CuAl (P2/m) by r²SCAN → average Cu-site bond length (12 nearest neighbors) 2.650 Å